The Agᵢ defect in ordered Ga₀.₅Al₀.₅Sb (P-4m2) (alloy with an ordered atomic arrangement) was studied in r²SCAN+rVV10 with HSE06 band edges (remark: a lower state may be missing), where its most positive thermodynamically stable charge state equals 1 e.
An O atom (bonded to 1 Ga and 2 Zn at 1.78 to 1.97 Å) in a-GaZnO (Ga:Zn = 5:1) (pristine structure from quench run 6) was studied in HSE06 on r²SCAN geometries (remark: such values missed their lab check; a learned potential made the glass), where its C_Q(¹⁷O) equals 5.13 MHz.
The reaction NH2* + H2S → SH* + NH3 (surface group's replacement) on amorphous Si2N2O with 1.7 NH2, 3.4 OH and 3.4 NH per nm² (1.18 nm² cell) was studied in transition-state theory on rev-vdW-DF2//r²SCAN+rVV10 (remark: not checked against measurements; a higher saddle may lie on the way; its edge-sharing tetrahedra may be unusually reactive; one patch of a glass that a learned potential made), where its base-10 logarithm of the forward reaction rate constant (s⁻¹) from the adsorbed complex at 300 °C equals 6.3 and its base-10 logarithm of the forward reaction rate constant (s⁻¹) from the adsorbed complex at 400 °C equals 7.0.
Ru on Ga's site in Ga3AlP4 (P-43m) (an ordered alloy) was studied in DD-RSH-CAM, where its FWHM at 300 K of the luminescence from electron capture by a centre of charge +1 equals 0.27 eV.
Within RPBE on r²SCAN geometries, the Ca_Nb defect in NbAl₃ (I4/mmm) (remark: not checked against measurements) is found to have a dissolution energy of Ca with elemental bulk Ca and Nb as reference states of 2.50 eV.
Within HSE06, the N_O defect in tetragonal GeO₂ (net spin moment: 0 μB for charge +5, 1 μB for charge +4, metastable defect configuration for charge +4) (remark: it has rearranged away from the named sites; the same atoms are lower as another defect; an unsure charge correction; such values missed their lab check) is found to have a structural relaxation energy of the q = +5 state from the atomic positions of the q = +4 state of 1.41 eV, a Huang-Rhys parameter for charge state +5, from the relaxed geometry of charge state +4 of 32, an accepting-mode phonon energy ħΩ for charge state +5, along the +5/+4 configuration coordinate of 39 meV, an accepting-mode phonon energy ħΩ for charge state +4, along the +5/+4 configuration coordinate of 39 meV and an emission FWHM at 0 K for hole capture in charge state +4 of 0.64 eV.
hydrogen transfer from CH₂N* to the Sc/Si-terminated ScSi(010) surface (c < a < b axis convention) to give HCN* and H* was studied in RPBE//rev-vdW-DF2, where its forward barrier Ea,fwd, referenced to the adsorbed reactant equals 0.87 eV.
Within r²SCAN, an O atom (bonded to 1 In and 2 Ga; 3.82 Å from the defect) at an O vacancy holding two H (charge +2; as one H on metal and a hydroxyl; the missing O was bonded to 1 In and 2 Ga; nearest metals Ga at 1.8 Å, Ga at 1.9 Å, In at 2.5 Å, Ga at 3.2 Å and Ga at 3.6 Å) in a-InGaO (In:Ga = 1:5) (remark: such values missed their lab check; a learned potential made the glass) is found to have a C_Q(¹⁷O) of 5.15 MHz and an asymmetry ηQ of the quadrupole coupling tensor of 0.48.
the reaction Al(CH3CH(CH2)CH3)2(hfac)* → Al(CH3CH(CH2)CH3)2* + hfac* on Al/Cu-terminated θ-CuAl2(101) (hfac: hexafluoroacetylacetonate) was studied in rev-vdW-DF2 (remark: this method puts whole depositions too far uphill; the surface itself rearranges), where its energy change of the surface reaction, each species adsorbed on its own equals 0.43 eV.
The Ru-F complex (substitutional Ru and off-center substitutional F on two Mo sites) in Mo (Im-3m) (supercell with 108 lattice sites) was studied in r²SCAN (remark: not checked against measurements; may include binding to the vacancy beside F; only an order of magnitude, with no vibrational entropy), where its equilibrium log₁₀[c_pair/(c1 c2)] in dilute solution at 100 °C (c1 and c2 for unpaired atoms, all concentrations per host atom) equals 6.4 and its equilibrium log₁₀[c_pair/(c1 c2)] in dilute solution at 400 °C (c1 and c2 for unpaired atoms, all concentrations per host atom) equals 3.9.
Within G0W0@ωB97X-D3(BJ)//ωB97X-D3(BJ), gaseous Zr(NMe2)(OH)3 (name: (dimethylamido)trihydroxozirconium) (remark: not checked against measurements) is found to have an ionisation energy of occupied level 19, counted from the highest, degenerate levels grouped of 37.1 eV.
Within RPBE ΔSCF on r²SCAN+rVV10 geometries, a C atom (bonded to 3 H and C) of intact adsorbed EtI on bare W(110) (coverage 0.88 per nm²) (remark: not checked against measurements; at best metastable, as a reacted form is lower) is found to have a core-level C 1s binding-energy shift (relative to C bonded to 3 H and C in gaseous EtI, after adding the adsorbate-free surface's work function) of -1.43 eV.
an orthorhombic (Pca2_1) Hf₀.₅Zr₀.₅O₂(001) ferroelectric capacitor with Ti-terminated TiN(111) electrodes at zero bias (8 cation planes thick, ordered alloy, rock-salt TiN strained to fit the film, single domain, polarization counted from cubic fluorite, with Si in place of all the outermost cations at its top interface, polarized away from the top interface, planes counted from the interface that the polarization points away from) was studied in r²SCAN+rVV10 (remark: not checked against measurements; an interface reacted; the film became distorted at an interface), where its average cation charge from Bader analysis in cation layer 7 equals 2.54 e and its average cation charge from Bader analysis in cation layer 8 equals 1.98 e.
The band of the bend of OH bonded to two Zn (mixed with the bend of OH bonded to Ga; the higher in wavenumber of 2 such; one mode per cell) at the reacting site after the step O-HfCl3* + H2O → O-HfCl2(OH)* + HCl (earlier: HfCl4 binds at O-H and loses Cl as HCl) on OH-terminated amorphous InGaZnO₄ (6.9 OH nm⁻²) (simulation cell of 1.2 nm²) was studied in rev-vdW-DF2 (remark: not checked against measurements; one small patch, and a learned potential made the glass; other bonds also changed, which the equation doesn't show; the product may have lower forms), where its IR intensity per cell with the field normal to the surface equals 0.0 km/mol.
Within PBEsol ΔSCF on r²SCAN+rVV10 geometries, an O atom (in C5H8O2; bonded to C, and to Si of the surface; accepting an H bond from O) of reacted acetylacetone (enol) (turned into C6H11O2 (with CH3 from the slab, on Si)) on amorphous SiO2 with 2.1 OSiMe3 and 2.1 OH per nm² (coverage 0.69 per nm²) (remark: not checked against measurements; one small patch, and a learned potential made the glass; the surface is metastable, as it has a lower form; other products may be lower) is found to have an O 1s XPS chemical shift from O bound to C in gas-phase acetylacetone (Hacac) of -0.62 eV.
the wet-etch step hydrolysing the Ge-H bond of GeH₂(SiH₃)-H (SiGe cluster model) with water and assisting NH₃ (microsolvated by 3 additional H2O, c(etchant) = 1 mol/L, direct path without an adduct) was studied in ωB97M-V/SMD//B3LYP-D4 (remark: this method missed its lab check), where its ΔEel(separated reactants → reactant complex) equals -19.8 kJ mol⁻¹, its electronic energy of the transition state relative to the separated reactants, Ge-O forms, Ge-H breaks and 2 H transfers equals 108.6 kJ mol⁻¹ and its ΔEel(separated reactants → product complex) equals 2.0 kJ mol⁻¹.